DFT results

[rev-vdW-DF2//r²SCAN+rVV10] Mo(110) + 0.9 O nm⁻² (terrace), etch step *MoO + *O → MoO2(g) (the Mo is an adatom, and takes O from the terrace), cell area 1.12 nm² (remark: not checked against measurements; a higher saddle may lie on the way; its electronic state is in doubt; other bonds change too; the open-shell product is less sure): overall energy barrier, desorption included (largest energy rise from any state to any later state) = 6.30 eV
[RPBE//r²SCAN+rVV10] W(110) + 0.9 Br nm⁻² (terrace), etch step *WBr + *Br → WBr2(g) (the W is an adatom, and takes Br from the terrace), cell area 1.13 nm² (remark: not checked against measurements; a higher saddle may lie on the way; the open-shell product is less sure): overall energy barrier, desorption included (largest energy rise from any state to any later state) = 5.66 eV
[rev-vdW-DF2//r²SCAN+rVV10] F-covered monoclinic HfO₂(1̄11), 18.3 F atoms/nm², ligand transfer F* + GeCl4 → Cl* + GeFCl3, which hands Cl to a top Hf atom (originally bonded to 5 F and 3 O), cell area 1.31 nm² (remark: r2SCAN+rVV10 missed its lab check on barriers; other bonds change too; the product has a lower form; the starting site has a lower form; the surface is metastable, as it has a lower form): overall energy barrier, desorption included (largest energy rise from any state to any later state) = 1.74 eV
[BEEF-vdW on rescaled rev-vdW-DF2 geometries] H in-diffusion at Al/Sc-terminated Al₃Sc(111), 1.1 H/nm², most stable site at depth ≤ 2.15 Å → most stable site at 2.15–4.3 Å depth (remark: not checked against measurements): energy barrier for the entire pathway, neglecting zero-point vibrational energy = 0.35 eV
[RPBE//r²SCAN+rVV10] OH-terminated amorphous Ta₂O₅ (4.7 OH nm⁻²), etch step *Ta + *OH + HF(g) → *Ta-F + H2O(g) (HF turning OH into H2O), at a site with one Ta that starts bonded to O at 1.88, O at 1.93, O at 1.98, O at 2.01, O at 2.02 and O at 2.14 Å, 1.27 nm² cell (remark: not checked against measurements; a better way to the gas may need less; a higher saddle may lie on the way; one patch of a glass that a learned potential made; the saddle covers only a later part of the step; the surface is metastable, as it has a lower form): overall activation energy (maximum energy rise from any state to any later state, desorption included) = 0.98 eV
[r²SCAN+rVV10 on rescaled rev-vdW-DF2 geometries] outward hopping of O atoms at the NiAl(110) surface with Al/Ni termination, least strongly bound atom of the O adlayer (10.0 nm⁻², 7 per cell), from its lowest-energy site within 2.15 Å below the surface to its lowest-energy adsorption site, other adatoms remaining on the surface (remark: not checked against measurements; the saddle leads to a state with another adatom moved): energy barrier for the entire pathway, neglecting zero-point vibrational energy = 1.02 eV
[RPBE//r²SCAN+rVV10] AlN(101̄0) surface with one NH₂ bonded to each topmost Al atom and one H to each topmost N atom, reaction N-AlMe(OiPr)* + NH2 → N-AlMe(OCMe2)* + NH3 (hydrogen abstraction by a radical; following N-H* + AlMe2(OiPr) → N-AlMe(OiPr)* + CH4; the grafted Al is bonded to one N and one NH2 of the surface), simulation cell of area 0.93 nm² (remark: not checked against measurements; no saddle was found): overall activation energy (maximum energy increase from any state to any later state, including desorption) = 0.00 eV
[rev-vdW-DF2//r²SCAN+rVV10] MgF₂ (110), ligand transfer F* + Hhfac → hfac* + HF, which hands hfac to a top Mg atom (originally bonded to 5 F), cell area 1.58 nm² (remark: r2SCAN+rVV10 missed its lab check on barriers; a lower path may exist; the product has a lower form; the products lie above the transition state; the saddle covers only part of the step): overall energy barrier, desorption included (largest energy rise from any state to any later state) = 1.57 eV
[r²SCAN+rVV10] Nb(110) with 0.8 Cl per nm² on its terrace, etch step *NbOCl + *Cl → NbOCl2(g) (the Nb is an adatom, and takes Cl from the terrace), 1.23 nm² cell (remark: not checked against measurements; the open-shell product is less sure; the saddle may be that of another motion): overall energy barrier, desorption included (largest energy rise from any state to any later state) = 5.98 eV
[RPBE on rescaled rev-vdW-DF2 geometries] outward diffusion of H at the Rh(111) surface, the most weakly bound atom of an adsorbed layer of 10.6 H atoms/nm² (6 per cell), with the others left on the surface, from its most stable site 2.15 to 4.3 Å deep to that up to 2.15 Å deep (remark: not checked against measurements): energy barrier for the entire pathway, neglecting zero-point vibrational energy = 0.39 eV
[HSE06-D3(BJ)//r²SCAN+rVV10 with a ωB97M-V cluster correction] Cl-saturated Si(001)-(2×1) surface, reaction AsH3(g) + Cl* → AsH2* + HCl(g) (exchange with a surface group; the two bonds swap partners) at a surface Si atom, simulation cell of area 2.36 nm² (remark: not checked against measurements; includes a rearrangement after desorption): overall activation energy (maximum energy increase from any state to any later state, including desorption) = 1.28 eV
[r²SCAN+rVV10 on rescaled rev-vdW-DF2 geometries] outward hopping of N atoms at the NiSi(111) surface with Ni/Si termination, axes b < a < c, the most weakly bound atom of an adsorbed layer of 10.4 N atoms/nm² (8 per cell), with the others left on the surface, from its most stable site 2.15 to 4.3 Å deep to that up to 2.15 Å deep (remark: not checked against measurements; a whole plane shifted sideways, so it may depend on the slab's size): energy barrier for the entire pathway, neglecting zero-point vibrational energy = 0.87 eV
[RPBE//r²SCAN+rVV10] Ti(0001) with 0.8 F per nm² on its terrace, etch step *TiF2 + *F → TiF3(g) (the Ti is an adatom, and takes F from the terrace), 1.19 nm² cell (remark: not checked against measurements; its electronic state is in doubt; r2SCAN+rVV10's magnetism here may be an artefact; the open-shell product is less sure): overall energy barrier, desorption included (largest energy rise from any state to any later state) = 2.92 eV
[rev-vdW-DF2] Cl penetration into Al-terminated θ-CuAl₂(001), 1.4 Cl/nm², most stable site at depth ≤ 2.15 Å → most stable site at 2.15–4.3 Å depth (remark: not checked against measurements): energy barrier for the entire pathway, neglecting zero-point vibrational energy = 0.66 eV, ZPE correction to the activation energy = -0.01 eV, preexponential factor A at 300 °C = 3.9e+12 s⁻¹
[RPBE//r²SCAN+rVV10] (0001)-oriented α-Al₂O₃ with a hydroxylated surface, 15.3 bridge-bonded OH per nm², reaction O-H* + Mo(NtBu)2(NMe2)2 → O-Mo(NtBu)2(NMe2)* + HNMe2 (first ligand exchange), surface supercell of 1.37 nm² (remark: r2SCAN+rVV10 missed its lab check on barriers; includes a rearrangement after desorption): overall activation energy, largest rise from any state to a later one, with desorption included = 2.41 eV
[r²SCAN+rVV10 on rescaled rev-vdW-DF2 geometries] outward hopping of O atoms at the CoAl(110) surface with Al/Co termination, least strongly bound atom of the O adlayer (10.3 nm⁻², 7 per cell), from its lowest-energy site within 2.15 Å below the surface to its lowest-energy adsorption site, other adatoms remaining on the surface (remark: not checked against measurements; the slab may have a lower magnetic state; metastable, as a structure with another adatom moved lies lower; magnetic, but relaxed without spin): energy barrier for the entire pathway, neglecting zero-point vibrational energy = 0.18 eV
[RPBE//r²SCAN+rVV10] (0001) surface of β-Si₃N₄ covered by 6.0 NH₂ and 6.0 NH per nm², reaction N-H* + SiH3(NSi2H6) → N-SiH2(NSi2H6)* + H2 (first ligand exchange), surface supercell of 1.50 nm² (remark: r2SCAN+rVV10 missed its lab check on barriers; includes a rearrangement after desorption): overall activation energy, largest rise from any state to a later one, with desorption included = 1.80 eV
[RPBE on rescaled rev-vdW-DF2 geometries] outward diffusion of C at the Ru(0001) surface, 1.7 C atoms/nm², from its most stable site 2.15 to 4.3 Å deep to that up to 2.15 Å deep: energy barrier for the entire pathway, neglecting zero-point vibrational energy = 1.87 eV
[HSE06-D3(BJ)//r²SCAN+rVV10 with a ωB97M-V cluster correction] hydroxylated (101) face of α-cristobalite (SiO₂) bearing 4.9 Q³ silanols per nm², etch step (*O)3Si(NH2) + HF(g) + H2O(g) → (*O)2SiF(NH2) + *OH + H2O(g) (HF breaking the Si-O back bond, with H2O as the proton's relay), in-plane cell area of 1.63 nm² (remark: r2SCAN+rVV10 missed its lab check on barriers; a better way to the gas may need less): overall activation energy (maximum energy rise from any state to any later state, desorption included) = 1.53 eV
[BEEF-vdW on rescaled rev-vdW-DF2 geometries] inward diffusion of H at the Si-terminated MnP-type RhSi(011) surface, axes b < a < c, 1.3 H atoms/nm², from its most stable site on the surface to that up to 2.15 Å deep (remark: not checked against measurements): energy barrier for the entire pathway, neglecting zero-point vibrational energy = 1.07 eV
[RPBE on rescaled rev-vdW-DF2 geometries] outward diffusion of H at the Cu(111) surface, the most weakly bound atom of an adsorbed layer of 15.8 H atoms/nm² (8 per cell), with the others left on the surface, from its most stable site up to 2.15 Å deep to that on the surface (remark: not checked against measurements; metastable, as a structure with another adatom moved lies lower): energy barrier for the entire pathway, neglecting zero-point vibrational energy = 0.08 eV
[rev-vdW-DF2] F in-diffusion at Al/Ir-terminated IrAl(110), 2.0 F/nm², most stable site at depth ≤ 2.15 Å → most stable site at 2.15–4.3 Å depth (remark: not checked against measurements; a whole plane shifted sideways, so it may depend on the slab's size): energy barrier for the entire pathway, neglecting zero-point vibrational energy = 0.73 eV, ZPE correction to the activation energy = 0 eV, preexponential factor A at 300 °C = 4.1e+12 s⁻¹
[r²SCAN+rVV10] Ir(111) + 1.0 Br nm⁻² (terrace), etch step *IrBr2 + *Br → IrBr3(g) (the Ir is an adatom, and takes Br from the terrace), cell area 1.02 nm² (remark: not checked against measurements; a higher saddle may lie on the way; the open-shell product is less sure): overall energy barrier, desorption included (largest energy rise from any state to any later state) = 5.32 eV
[ωB97M-V//r²SCAN+rVV10] CuCl (110), ligand transfer Cl* + CF3COOH → CF3COO* + HCl, which hands CF3COO to a top Cu atom (originally bonded to 3 Cl), cell area 1.60 nm² (remark: r2SCAN+rVV10 missed its lab check on barriers; a higher saddle may lie on the way; no saddle was found; the ligand ends on another atom; the whole slab distorted, so it may not be the real surface): overall energy barrier, desorption included (largest energy rise from any state to any later state) = 1.50 eV